First-principles data

IrSi (space group Pnma, no. 62), interstitial H (H$_{\mathrm{i}}$) diffusion / r²SCAN (remark: not checked against measurements) / [010] migration barrier ΔE$_{mig}$ without zero-point vibrational energy (ZPVE): 0.39 eV / ZPE-corrected diffusion barrier along [010]: 0.40 eV